DFT results

rev-vdW-DF2 gives the surface reaction HCOOH_ads → COOH_ads + H_ads on Mo(110) with 10.7 × 10¹⁴ cm⁻² of preadsorbed F (1.12 nm² surface supercell) (remark: this method missed its lab check on clean surfaces' barriers; the layer has a lower arrangement that the search missed; the barrier may be too high, as the path starts above the reactants' lowest state; the layer rearranges into a higher form than its reference, and a lower one may exist; any barrier to entering the layer is left out) an E_TS relative to the gas-phase reactant of -0.95 eV.
r²SCAN+rVV10//rev-vdW-DF2 gives bond cleavage in H₂O* to yield OH* and H* on Ru(101̄5) with an acetylacetonate adlayer of 1.8 ligands nm⁻² (1.69 nm² cell, acac: acetylacetonate) (remark: the same calculation in rev-vdW-DF2 missed its lab check on clean surfaces' barriers; the barrier may be far too high, as the path may not begin at the reactant's lowest pose; any barrier to entering the layer is left out) an E_TS relative to the gas-phase reactant of -0.12 eV.